Computed values

| compound | symmetry | system | functional | remark | result |
|---|---|---|---|---|---|
| Cs2AuCdO | P-1 | neutral Cs vacancy (3-fold site), 30-atom cell | DFT (PBEsol) | - | density of states within about 0.4 eV of the Fermi level 0.157 states/eV per atom |
| MgLa$_2$NbO$_6$ | R-3 | - | r2SCAN meta-GGA | - | density of states within about 0.2 eV of the Fermi level 0.446 states/eV per atom |
| EuIn4 | - | (110) film, about 9 Å thick, with Mg for the outermost In | r2SCAN meta-GGA | - | net magnetic moment 1.43 μB per atom |
| B$_4$As$_3$P | P-43m | - | WC | - | formation energy -0.13 eV per atom |
| Mg2Zn4Se4TeS | Cm | - | vdW-DF2 | - | mean electron effective mass 0.13 electron masses |
| Tl2HgSe2 | Pbam | (010) surface, 17.1 Å film | rev-vdW-DF2 | doubtful: it includes the strain energy of another functional's geometry | surface energy 0.37 J/m² |
| Ti$_2$V$_8$GeSi$_5$ | P1 | - | DFT (PBEsol) | doubtful: it relaxed to a cell whose proportions differ from the given one's by over 8% | density of states within about 0.4 eV of the Fermi level 0.806 states/eV per atom |
| Hf$_3$ZrIn$_3$ | P6$_3$/m | - | DFT (PBEsol) | - | density of states within about 0.4 eV of the Fermi level 0.721 states/eV per atom; shear modulus (Hill average) 39.04 GPa; Young's modulus (Hill average) 104.2 GPa; elastic constant C11 161.8 GPa; elastic constant C12 66.43 GPa; elastic constant C13 83.09 GPa |
| Ga$_2$SiSe | I-42d | - | r2SCAN meta-GGA | - | elastic constant C33 103.8 GPa; elastic constant C44 47.67 GPa; Poisson's ratio (Hill average) 0.253; longitudinal speed of sound in a polycrystal 5.112 km/s; transverse speed of sound in a polycrystal 2.940 km/s; elastic Debye temperature 341.2 K |
| MnPt$_2$Se$_6$ | C2/m | atomically thin sheet, 1 monolayer | HLE16 | - | electron affinity 6.42 eV |
| BaSrMg$_{10}$Ni$_4$ | C2/m | - | r2SCAN meta-GGA | - | density 3.310 g/cm³; mean distance to the nearest neighbour 2.717 Å; lattice constant a 9.093 Å; lattice constant b 10.30 Å; lattice constant c 8.512 Å; β of the conventional cell 117.8 ° |
| Ba$_2$UMnS$_2$O$_4$ | I4/mmm | - | optB88-vdW+U | - | net magnetic moment 0.50 μB per atom |
| La$_2$AsSb | R-3m | $\mathrm{Se_{As}}$, substituted fraction x = 1/7 | HSE06 hybrid DFT | doubtful: it includes the strain energy of another functional's geometry | substitution energy -1.26 eV |
| Sc$_2$NiAs | - | slab cut parallel to the (010) plane, film thickness ~9 Å, plane indexed on the ordered lattice, Pt replacing the outermost Ni atoms | DFT (PBEsol) | - | net magnetic moment 0.09 μB per atom |
| Hf$_4$Zr$_2$C$_5$ | R-3m | $\mathrm{Sc_{Hf}}$ (site 1 of 2), substituted fraction x = 1/12 | PET-OMAD-S (machine-learned potential) | - | substitution energy 0.12 eV |
| SnHfTe4 | P3m1 | In replacing Sn (In_Sn), 1 in 4 | DFT-LDA | - | density of states within about 0.4 eV of the Fermi level 0.418 states/eV per atom |